Q: What does r2SCAN+rVV10 give for adsorbed AlCl3 on amorphous SiO2 at an OH coverage of 4.1 groups per nm² (not dissociated, surface concentration 0.69E14 cm-2) (remark: one small patch, and a learned potential made the glass; the surface is metastable, as it has a lower form)?
A: The shortest adsorbate–surface Al–O distance is 1.84 Å, the shortest hydrogen bond donated by surface O-H groups, H···Cl distance is 2.31 Å and the largest change in Al-Cl bond length on adsorption is 0.087 Å.